First-principles data

BaZnGaSi2 [I-4m2]; DFT (PBEsol); phonon-limited resistivity at 300 K 16.6 μΩ cm
CaScTaIr2 [I-4m2]; DFT (PBEsol); phonon-limited resistivity at 300 K 55.6 μΩ cm
ordered Hf0.25Zr0.25Ti0.5N [Pmm2, #25]; DFT (PBEsol); phonon-limited resistivity at 300 K 17.4 μΩ cm
Ir2LaB2N [I4/mmm, #139]; r2SCAN meta-GGA; phonon-limited resistivity at 300 K 17.6 μΩ cm
SrLa [P4/nmm], on the lattice of CaLa; DFT (PBEsol); phonon-limited resistivity at 300 K 83.8 μΩ cm
ZnBa2SbO6 [Fm-3m, #225]; DFT (PBEsol) (remark: doubtful); phonon-limited resistivity at 300 K 93.8 μΩ cm
NbTaZrSi6 [P2, #3]; r2SCAN meta-GGA; phonon-limited resistivity at 300 K 16.1 μΩ cm
WNb2TiN4 [P3m1, #156]; DFT (PBEsol) (remark: doubtful); phonon-limited resistivity at 300 K 64.1 μΩ cm